Simulation summary

## the reaction RuO(C6H6)* → RuO* + C6H6* on Ru(10-11)
r²SCAN+rVV10//rev-vdW-DF2 results
remark: this method puts whole depositions too far uphill
surface reaction energy ΔE, each adsorbate in its own cell: -0.44 eV

## reaction MoH2(EtCp)2* + O* → MoH2(EtCp)* + cyclo[C(CH2CH3)(O)CHCHCHCH]* on Mo(110)
rev-vdW-DF2 results
remark: this method puts whole depositions too far uphill
surface reaction energy ΔE, each adsorbate in its own cell: 1.18 eV

## a-SiO₂ (4.1 OH/nm²), reaction [C4H7O2]* + Hf(NMe2)4 → NMe2* + [C4H7O2]Hf(NMe2)3 (Hf(NMe2)4 = tetrakis(dimethylamido)hafnium) at a full inhibitor layer of butanoic acid (bound by nPrCOOH + OH* → C4H7O2* + H2O; 3.4 per nm²), less one molecule per cell,, A = 1.45 nm² per cell
r²SCAN+rVV10 results
remark: not checked against measurements; one patch of a glass that a learned potential made; the by-product is still bonded; the slab has a lower form
ΔE (separated reactants → intermediate with by-product still attached): -0.48 eV

## reaction Rh(MeCp)(chd)* → Rh(cyclo[C(CH2)CHCHCHCH])(chd)* + H* on Rh(111), chd: 1,3-cyclohexadiene
r²SCAN+rVV10//rev-vdW-DF2 results
remark: this method puts whole depositions too far uphill; the slab's lower magnetic state isn't used
surface reaction energy ΔE, each adsorbate in its own cell: -2.54 eV